When an Au_Sn center in rutile O2Sn is calculated with DD-RSH-CAM (remark: further charges may be stable), the ε(+/0) − Ev is 2.51 eV, the Ec − ε(+/0) is 1.63 eV, the ε(0/-) − Ev is 3.06 eV and the Ec − ε(0/-) is 1.08 eV.